Formula  Space group  Case  Method  Remark  Result
monoclinic HfO2  P21/c  interstitial Ni, charge +1, spin 1/2, about Ci symmetry, nucleus: O with 4 Hf at 2.14 to 2.28 Å, 2.68 Å from the atom with the most spin, mean of 2 alike  r2SCAN on HSE06 geometries  -  ¹⁷O NQCC -0.91 MHz; Voronoi spin population of the atom -0.005 electrons
quartz (SiO$_{2}$)  No. 154  Cu–C defect pair (Cu$_{i}$–C$_{O}$), charge +1, spin 1, about C1 symmetry, nucleus: O with 2 Si at 1.65 to 1.66 Å and 1 Cu at 2.11 Å, 3.56 Å from the atom with the most spin  PBEsol on HSE06 geometries  the ground state is unsure; the sign means little, as η is near 1  ¹⁷O NQCC -4.37 MHz
corundum (Al$_{2}$O$_{3}$)  -  vacancy–Cl defect pair (VAl–ClO), charge +1, spin 1/2, about C1 symmetry, nucleus: O with 3 Al at 1.88 to 1.92 Å, with the most spin  r2SCAN on HSE06 geometries  the ground state is unsure  ¹⁷O NQCC -9.07 MHz; Voronoi spin population of the atom 0.581 electrons